First-principles data

DFT-r2SCAN predicts that a 2D slab of NbTe₂ (niobium ditelluride) has a WF of 5.17 eV.
DFT (LDA) predicts that a sheet of MoSnS4 (on the lattice of ZrSnS4) has a WF of 5.97 eV.